Calculated properties

Task: estimate the r2SCAN result for TiNbAlC (#164).
Answer: volume 14.2 Å³ per atom

Q: What does PET-OMat-S (machine-learned potential) give for TiNb₂WP₄ (#25)?
A: The volume is 15.5 Å³ per atom.

Q: What does LDA give for ordered Cd₀.₅Zn₀.₅Se (#26)?
A: The volume is 24.1 Å³ per atom.

Q: What does HSE06 give for Al₃GaC₂O₂ (#42) (uniaxially strained by +0.8% along [010])?
A: The volume is 11.4 Å³ per atom.

Task: estimate the HSE06 result for Li₂NbBiO₆ (#148).
Answer: volume 11.0 Å³ per atom

Task: estimate the PBEsol+D3(BJ) result for CaLa₂Zn (#123) ((100) plane strained biaxially by +0.8%).
Answer: volume 28.9 Å³ per atom

Task: estimate the BEEF-vdW result for BaTeSe₂ (#99) ((001) plane strained biaxially by +1%).
Answer: volume 33.4 Å³ per atom

Task: estimate the LDA result for Cd₃ZnSTe₃ (#156).
Answer: volume 29.4 Å³ per atom

Q: What does PBEsol give for Li2Be2PBi (P4mm)?
A: The volume is 15.8 Å³ per atom.

Task: estimate the PBEsol+D3 result for Cs2HgSiSe4 (I-42m).
Answer: volume 30.2 Å³ per atom

Task: estimate the GFN1-xTB (tight binding) result for In3Al3NP5 (P3m1).
Answer: volume 22.3 Å³ per atom

Task: estimate the PBEsol result for Ti₂Pt₂GeSi (#115) ((001) plane strained biaxially by +2.4%).
Answer: volume 17.2 Å³ per atom

Task: estimate the PET-OMat-S (machine-learned potential) result for HfVZn (P4/nmm).
Answer: volume 16.8 Å³ per atom

Task: estimate the SevenNet-l3i5 (machine-learned potential) result for KYO₂ (#194).
Answer: volume 16.5 Å³ per atom

Q: What does r²SCAN-L give for Ta₂WSi₆ (#21)?
A: The volume is 14.1 Å³ per atom.

Q: What does LDA give for PdAuIn₂ (#164) ((0001) plane strained biaxially by -3%)?
A: The volume is 19.9 Å³ per atom.